Computed values

With HSE06, we obtain for pyrite-type GeN2 (-2% uniaxial strain along [111]) a computed direct gap E_g,dir of 4.758 eV, a 50th-percentile optical transition energy of 10.53 eV, an E_strain of 7.178 meV atom⁻¹ and a uniaxial normal stress (compression negative) of -13.28 GPa. When unstrained NbCo2Al (L2_1, Fm-3m) is measured, the saturation moment per atom is 0.338 μB. Calculations on Heusler NbCo2Al (-1% uniaxial strain along [001]) with vdW-DF-cx yield a magnetic moment per atom of 0.50 μB/atom. With LDA+SOC, we obtain for monoclinic Cu2Co2Al7 (C2/m) a computed bandgap of 0.00 eV. With HSE06+D3, we obtain for rhombohedral SnS2 (stannic sulfide) (R-3m) (+2.4% uniaxial strain along [1-100], other dimensions held) a mean nearest-neighbour distance of 2.558 Å, a minimum first-shell distance around S of 2.558 Å and a longest center-to-vertex distance in the S coordination polyhedron of 2.591 Å. Calculations on rhombohedral HgCdSTe (R3m) with PBEsol yield a formation energy of -0.26 eV per atom. With PBEsol+SOC, we obtain for hexagonal CaPt6B2 (P6/mmm) a computed bandgap of 0.00 eV. With SevenNet-l3i5 (machine-learned potential), we obtain for trigonal Cd5CuO6 (P31m) a B_0 of 96 GPa. With PBEsol, we obtain for tetragonal Sr4CaCu (P4/mmm) a C44 of 12.40 GPa, a polycrystalline Poisson's ratio ν (Hill average) of 0.272, a longitudinal wave speed c_L in a polycrystal of 3.075 km s⁻¹, a transverse sound velocity v_t of the polycrystalline aggregate of 1.721 km s⁻¹ and a θ_D^el of 166.6 K. Calculations on LiMgPtBi (F-43m) with MACE-MPA-0 (machine-learned potential) yield a C11 of 64.94 GPa, a C12 of 64.91 GPa and a C44 of 24.45 GPa. With r²SCAN, we obtain for Sr2Au4AgSn3 (P-4m2) (-1% biaxial strain in the (001) plane) a cell volume per atom of 24.4 Å³/atom. With HSE06, we obtain for monoclinic Mg3Cd2HgTe6 (Cm) (-3% uniaxial strain along [100]) a unit-cell edge length a of 16.52 Å, a cell length b of 4.651 Å, a length of lattice vector c of 11.08 Å, a mass per unit volume of 5.118 g cm⁻³, a mean nearest-neighbour distance of 2.801 Å and a minimum first-shell distance around Te of 2.784 Å. With MEAM (force field), we obtain for cubic WNi7 (Fm-3m) a cell volume per atom of 11.4 Å³/atom.